{"compound": "SrFe₃(CO₃)₄", "space_group": "R3", "method": "r2SCAN+U", "electron eff. mass (ab plane) [m0]": 7.9, "electron m* (∥ c) [m0]": 12}
{"compound": "MgZn(SO₄)₂", "space_group": "P2₁/c", "method": "DFT-r2SCAN", "effective mass of electrons along the crystallographic b axis [m0]": 0.49, "electron effective mass in a direction tilted 15 degrees from the c axis [m0]": 0.53, "electron effective mass at 15° from the normal to the bc plane [m0]": 0.71}
{"compound": "C₁₁H₈N₂OPbS", "space_group": "P1̄", "method": "r2SCAN+rVV10", "electron effective mass at 10° from the a axis [m0]": 4.0, "electron effective mass along a direction 10° from the reciprocal axis c* [m0]": 12, "effective electron mass at 7° to the b* axis [m0]": 47}
{"compound": "MnCr₂SnO₆", "space_group": "R3", "method": "r2SCAN+U", "electron eff. mass (ab plane) [m0]": 1.6, "electron m* (∥ c) [m0]": 2.1}
{"compound": "C3H10N9NaO5", "space_group": "Pc", "method": "r2SCAN+rVV10", "effective mass of electrons along the crystallographic b axis [m0]": 6.8}
{"compound": "Pb₂B₂O₅", "space_group": "P1", "method": "DFT-r2SCAN", "effective electron mass at 21° to the b* axis [m0]": 0.74, "electron effective mass along a direction 5° from the reciprocal axis c* [m0]": 1.2, "electron effective mass at 15° from the a axis [m0]": 3.1}
{"compound": "GaAsO₃", "space_group": "Pcca", "method": "DFT-r2SCAN", "a-axis electron effective mass [m0]": 0.38, "electron m* (∥ c) [m0]": 0.59, "effective mass of electrons along the crystallographic b axis [m0]": 0.80}
{"compound": "TlBa₂Cr₂F₁₁", "space_group": "I4/mmm", "method": "r2SCAN+U", "electron eff. mass (ab plane) [m0]": 11, "electron m* (∥ c) [m0]": 6.7}
{"compound": "Ag₅ScF₈", "space_group": "C2", "method": "DFT-r2SCAN", "effective mass of electrons along the crystallographic b axis [m0]": 0.48, "electron effective mass along a direction 3° from the reciprocal axis c* [m0]": 0.53, "electron effective mass at 3° from the a axis [m0]": 0.63}
{"compound": "Bi6Ti3TeO18", "space_group": "P1", "method": "DFT-r2SCAN", "electron mass 8° off the [110] direction [m0]": 0.74, "electron mass 8° off the [11̄0] direction [m0]": 0.80}
{"compound": "Sr6As3N", "space_group": "P21/c", "method": "r2SCAN+rVV10", "effective mass of electrons along the crystallographic b axis [m0]": 0.19, "electron mass 12° off the [101̄] direction [m0]": 0.20, "electron effective mass along a direction 23° from the reciprocal axis c* [m0]": 0.24}
{"compound": "Cs₂BaNp₂S₇", "space_group": "I4/mmm", "method": "r2SCAN+rVV10", "electron eff. mass (ab plane) [m0]": 13, "electron m* (∥ c) [m0]": 22}
{"compound": "C₆H₆BFO₂", "space_group": "P2₁/c", "method": "r2SCAN+rVV10", "effective mass of electrons along the crystallographic b axis [m0]": 3.4, "electron effective mass at 3° from the a axis [m0]": 6.0, "electron effective mass along a direction 3° from the reciprocal axis c* [m0]": 17}
{"compound": "CaAl₂S₄", "space_group": "Pnma", "method": "DFT-r2SCAN", "a-axis electron effective mass [m0]": 0.62, "effective mass of electrons along the crystallographic b axis [m0]": 1.1, "electron m* (∥ c) [m0]": 1.4}
{"compound": "CsRbHgBr₄", "space_group": "P2₁/m", "method": "r2SCAN+rVV10", "effective mass of electrons along the crystallographic b axis [m0]": 0.40, "electron effective mass in a direction tilted 9 degrees from the c axis [m0]": 0.55, "electron effective mass at 9° from the normal to the bc plane [m0]": 0.73}
{"compound": "chalcopyrite AgAlS₂", "method": "DFT-r2SCAN", "electron eff. mass (ab plane) [m0]": 0.25, "electron m* (∥ c) [m0]": 0.25}
{"compound": "NdTeCl", "space_group": "P4/nmm", "method": "r2SCAN+rVV10", "electron eff. mass (ab plane) [m0]": 0.30, "electron m* (∥ c) [m0]": 0.81}
{"compound": "HfTiO₄", "space_group": "I4̄m2", "method": "DFT-r2SCAN", "electron eff. mass (ab plane) [m0]": 0.63, "electron m* (∥ c) [m0]": 23}
{"compound": "HgGeF₆", "space_group": "R3̄", "method": "DFT-r2SCAN", "electron eff. mass (ab plane) [m0]": 0.60, "electron m* (∥ c) [m0]": 0.54}
{"compound": "K₂Li₂SiO₄", "space_group": "P1̄", "method": "DFT-r2SCAN", "electron mass 23° off the [011] direction [m0]": 0.49, "electron effective mass at 16° from the normal to the bc plane [m0]": 0.52, "electron mass 14° off the [011̄] direction [m0]": 0.54}
{"compound": "CdCr₂SeS₃", "space_group": "Imm2", "method": "DFT-r2SCAN", "effective mass of electrons along the crystallographic b axis [m0]": 0.37, "a-axis electron effective mass [m0]": 0.39, "electron m* (∥ c) [m0]": 0.39}
{"compound": "CsS₂O₄", "space_group": "P2₁/c", "method": "DFT-r2SCAN", "a-axis electron effective mass [m0]": 5.7}
{"compound": "NaPb₂PuCl₈", "space_group": "P2/m", "method": "r2SCAN+rVV10", "conduction-band effective mass along the [101] axis [m0]": 3.6}
{"compound": "Cd(BF₄)₂", "space_group": "C2/c", "method": "DFT-r2SCAN", "electron mass 16° off the [101] direction [m0]": 0.77, "electron mass 20° off the [101̄] direction [m0]": 0.80, "effective mass of electrons along the crystallographic b axis [m0]": 1.0}
{"compound": "Ba₃Hf₂O₇", "space_group": "I4/mmm", "method": "DFT-r2SCAN", "electron eff. mass (ab plane) [m0]": 0.48, "electron m* (∥ c) [m0]": 3.5}
{"compound": "Am4Zr3O12", "space_group": "P-1", "method": "DFT-r2SCAN", "electron mass 3° off the [011̄] direction [m0]": 4.4, "electron mass 8° off the [011] direction [m0]": 17, "electron effective mass at 8° from the normal to the bc plane [m0]": 24}
{"compound": "Pb2OsF8", "space_group": "P-1", "method": "r2SCAN+rVV10", "electron mass 9° off the [101̄] direction [m0]": 49}
{"compound": "SbH₃SO₄F₆", "space_group": "P1̄", "method": "r2SCAN+rVV10", "electron effective mass at 8° from the a axis [m0]": 0.97, "effective electron mass along a direction 5° from [010] [m0]": 1.0, "electron effective mass along a direction 9° from the reciprocal axis c* [m0]": 1.2}
{"compound": "LiPtH2F8", "space_group": "P-1", "method": "r2SCAN+rVV10", "electron mass 16° off the [110] direction [m0]": 9.9, "electron mass 20° off the [11̄0] direction [m0]": 30}
{"compound": "Rb₂LiGaBi₂", "space_group": "Ibam", "method": "r2SCAN+rVV10", "electron m* (∥ c) [m0]": 0.41, "a-axis electron effective mass [m0]": 0.57, "effective mass of electrons along the crystallographic b axis [m0]": 19}
{"compound": "AgCuTiTe₃", "space_group": "C2/m", "method": "r2SCAN+rVV10", "effective mass of electrons along the crystallographic b axis [m0]": 0.57, "electron mass 8° off the [101] direction [m0]": 1.4, "electron effective mass in a direction tilted 23 degrees from the c axis [m0]": 3.6}
{"compound": "RuSe₂", "space_group": "C2/m", "method": "r2SCAN+rVV10", "electron mass 21° off the [101̄] direction [m0]": 1.4, "effective mass of electrons along the crystallographic b axis [m0]": 1.7, "electron mass 19° off the [101] direction [m0]": 2.5}